When silver dissolved at low concentration in Ga1 N2 Ti3 (P6₃/mmc, no. 194) is calculated with DFT (r2SCAN), the enthalpy of solution of Ag is 0.75 eV, the solution energy of Ag at the solubility limit is 0.75 eV and the relaxation volume of the Ag solute is 3.7 Å3.
When a dilute Ag solute in Pd2B (Pnnm) is calculated with DFT (r2SCAN), the enthalpy of solution of Ag is 0.87 eV, the solution energy of Ag at the solubility limit is 0.87 eV, the relaxation volume of the Ag solute is 2.4 Å3 and the Ag–vacancy binding energy is 0.51 eV.
When silver dissolved at low concentration in C4 Hf8 N1 (R3̄m, no. 166) is calculated with DFT (r2SCAN), the enthalpy of solution of Ag is 2.45 eV, the solution energy of Ag at the solubility limit is 2.57 eV and the relaxation volume of the Ag solute is -0.5 Å3.
We ran DFT (r2SCAN) on silver dissolved at low concentration in ordered Hf₀.₂₅Zr₀.₇₅N (R3̄m, no. 166) and found that its enthalpy of solution of Ag is 1.83 eV, its solution energy of Ag at the solubility limit is 1.83 eV and its relaxation volume of the Ag solute is 3.6 Å3.
We ran DFT (r2SCAN) on silver dissolved at low concentration in δ-HfN and found that its enthalpy of solution of Ag is 3.16 eV, its solution energy of Ag at the solubility limit is 3.16 eV and its relaxation volume of the Ag solute is 3.6 Å3.
When silver dissolved at low concentration in Ge2 Pt1 (Pnnm, no. 58) is calculated with DFT (r2SCAN), the enthalpy of solution of Ag is 0.87 eV, the solution energy of Ag at the solubility limit is 0.87 eV, the relaxation volume of the Ag solute is 4.5 Å3 and the Ag–vacancy binding energy is 0.49 eV.
We ran DFT (r2SCAN) on silver dissolved at low concentration in Ti₂InN MAX phase and found that its enthalpy of solution of Ag is -0.18 eV, its solution energy of Ag at the solubility limit is -0.18 eV and its relaxation volume of the Ag solute is -1.1 Å3.
We ran DFT (r2SCAN) on a dilute Ag solute in FeCo4Ga (C2/m) and found that its enthalpy of solution of Ag is 1.17 eV, its solution energy of Ag at the solubility limit is 1.17 eV and its relaxation volume of the Ag solute is 4.4 Å3.